Simulation summary

Task: estimate the ωB97M-V/SMD//B3LYP-D4 result for the aqueous cleavage of the Si-O bond of Si(C(CH3)3)(OH)2-OSiH3 (a cluster model of a low-k film or a silane's monolayer) by water (helped by H3PO4) (explicit solvation by 3 further H2O, 1 mol dm⁻³ etchant, by an associative mechanism) (remark: this method missed its lab check; the change with temperature is unreliable).
Answer: Gibbs free energy barrier at 80 °C (largest rise from the reactants or any preceding minimum) 127.0 kJ/mol, decadic logarithm of the Eyring–Polanyi rate per bond in s⁻¹ at 80 °C with etchant at 1 mol dm⁻³ -5.9, Gibbs free energy barrier at 160 °C (largest rise from the reactants or any preceding minimum) 144.4 kJ/mol and decadic logarithm of the Eyring–Polanyi rate per bond in s⁻¹ at 160 °C with etchant at 1 mol dm⁻³ -4.5

Q: What does ωB97M-V/SMD//B3LYP-D4 give for aqueous Si-N scission with H2PO4⁻ as the etching species (Si(CH3)2(NH2)-NHSiH3 cluster for SiCN) (explicit solvation by 3 further H2O, 1 mol dm⁻³ etchant, by an associative mechanism) (remark: this method missed its lab check; the change with temperature is unreliable; ωB97M-V's Si-N barriers are far below those from measured etch rates)?
A: The Gibbs free energy barrier at 80 °C (largest rise from the reactants or any preceding minimum) is 50.9 kJ/mol, the decadic logarithm of the Eyring–Polanyi rate per bond in s⁻¹ at 80 °C with etchant at 1 mol dm⁻³ is 5.3, the Gibbs free energy barrier at 160 °C (largest rise from the reactants or any preceding minimum) is 66.3 kJ/mol and the decadic logarithm of the Eyring–Polanyi rate per bond in s⁻¹ at 160 °C with etchant at 1 mol dm⁻³ is 5.0.

Q: What does ωB97M-V/SMD//B3LYP-D4 give for the aqueous cleavage of the Si-Si bond of Si(OH)F-Si on an edge of a ten-atom silicon cage capped with H, as on a (100) face (a cluster model of silicon), by OH⁻ with N(CH3)4⁺ (associative reaction path, 1 M etchant as a preformed complex, 3 added explicit waters) (remark: this method missed its lab check; the change with temperature is unreliable)?
A: The Gibbs free energy barrier at 80 °C (largest rise from the reactants or any preceding minimum) is 57.3 kJ/mol and the log10(k_Eyring/s⁻¹) per bond at 80 °C with 1 mol/L pre-associated etchant is 4.4.

Task: estimate the ωB97M-V/SMD//B3LYP-D4 result for the aqueous oxidation of the Si-Ge bond of SiH(GeH3)2-GeH3 (a cluster model of SiGe) by ClO⁻ (3 further explicit waters, etchant at 1 mol/L, multistep oxidation) (remark: this method missed its lab check; the change with temperature is unreliable; only the oxidant's O transfer was searched, and its Cl transfer may be much faster; ωB97M-V's barriers for Ge and SiGe are far above those from measured etch rates).
Answer: Gibbs free energy barrier at 80 °C (largest rise from the reactants or any preceding minimum) 76.1 kJ/mol and decadic logarithm of the Eyring–Polanyi rate per bond in s⁻¹ at 80 °C with etchant at 1 mol dm⁻³ 1.6

Q: What does ωB97M-V/SMD//B3LYP-D4 give for the aqueous cleavage of the Si-C bond of SiF3-CH2NH2 (a cluster model of a low-k film, as made or after a plasma) by HF2⁻ (3 further explicit waters, etchant at 1 mol/L, associative path) (remark: this method missed its lab check; the change with temperature is unreliable)?
A: The Gibbs free energy barrier at 80 °C (largest rise from the reactants or any preceding minimum) is 122.5 kJ/mol and the decadic logarithm of the Eyring–Polanyi rate per bond in s⁻¹ at 80 °C with etchant at 1 mol dm⁻³ is -5.3.